a shorted capacitor of tetragonal (P4mm) PbTiO3 (001) between Pt(001) electrodes, 17 cation planes thick, ending in TiO2, fcc Pt strained to fit the film, abrupt single-domain model, with Zr in place of all the outermost cations at its top interface, polarized toward the top interface, at the interface that the polarization points toward by r²SCAN+rVV10 (remark: not checked against measurements) -> Zr(film)–Pt(electrode) contacts per unit interface area 26.6 per nm², min. contact length (film Zr to electrode Pt) 3.07 Å, average Zr–Pt contact length (Zr in the film, Pt in the electrode) 3.07 Å